We ran DFT (r2SCAN) on ilmenite-type NaNbO3 (temperature: 300, carriers: holes, doping: 19) and found that its μh (AMSET, 300 K, second-best axis) is 5 cm²/Vs, its relative contribution of polar optical phonons to hole scattering in the pure crystal at 300 K is 85 %, its Fröhlich scattering rate for holes in the pristine material at 300 K is 82.1 per ps, its hole mobility at p = 10¹⁹ cm⁻³ and 300 K (AMSET) is 3 cm²/Vs, its AMSET electrical conductivity at 300 K for a hole concentration of 10¹⁹ cm⁻³ is 5 S/cm and its doping-optimised p-type AMSET power factor along the most favourable axis at 300 K is 40.0 μW/(cm K²).